At the r²SCAN level, Sc3CoCu2 (space group P4/mmm) shows a formation energy from the elements of -0.3 eV per atom.
At the r²SCAN level, Heusler HfNi2Ga shows a formation energy from the elements of -0.6 eV per atom.
According to GGA-PBEsol, Ba2Sr3Ca4 (space group C2/m) has a formation energy from the elements of 0.0 eV per atom.
At the GAM level, SrAu2Zn2 (space group P4/nmm) (remark: doubtful: it includes the strain energy of another functional's geometry) shows a formation energy from the elements of -0.1 eV per atom.
According to MACE-MPA-0 (machine-learned potential), Ca2Sn2TeSeO12 (space group C2) has a formation energy from the elements of -1.8 eV per atom.
At the r2SCAN-L level, AgInSn (space group F-43m) shows a formation energy from the elements of 0.0 eV per atom.
At the DFT-LDA level, OsHBrCl5 (space group Cm) (remark: doubtful) shows a formation energy from the elements of -0.8 eV per atom.
At the r2SCAN+SOC level, Sr2AuCu (space group P2_1/m) (remark: doubtful: it includes the strain energy of another functional's geometry) shows a formation energy from the elements of -0.4 eV per atom.
According to GAM, MgAsTe2Br (space group C2/m) has a formation energy from the elements of -0.4 eV per atom.
At the HSE level, MgAgBi (space group P4/nmm) (remark: doubtful: it includes the strain energy of another functional's geometry) shows a formation energy from the elements of -0.2 eV per atom.
At the GGA-PBEsol level, ZrTa7C4 (space group P3m1) shows a formation energy from the elements of -0.6 eV per atom.
According to GGA-PBEsol, ZrTaAu8 (space group Cmmm) (remark: doubtful: it relaxed to a cell whose proportions differ from the given one's by over 8%) has a formation energy from the elements of -0.2 eV per atom.